DFT results

r2SCAN+rVV10 gives intermetallic SrPtIn$_{6}$ in P4/mmm a calculated band gap of 0.00 eV.